crystal	case	method	remark	surface reaction energy before product desorption [eV]
Ir(111) with a terrace F density of 8.8 per nm²	etch step *IrF4 + *F → IrF5(g) (the Ir is an adatom, and takes F from the terrace), 1.02 nm² slab cell	RPBE//r²SCAN+rVV10	not checked against measurements; its electronic state is in doubt; the initial surface has a lower form	0.28